With HSE06 hybrid DFT, we obtain for Sc on Zn's site in ZnInGaO4 (R3m) (ordered model, charge +1) an on-site force constant of Sc (softest direction) of 18.7 eV/Å², an on-site force constant of Sc (intermediate direction) of 20.9 eV/Å² and an on-site force constant of Sc (stiffest direction) of 20.9 eV/Å². With DFT (PBEsol), we obtain for Sc on Si's site in 3C-SiC (F-43m) (charge -1) (remark: from a small supercell, whose images affect the defect strongly) an on-site force constant of Sc (in any direction) of 20.0 eV/Å².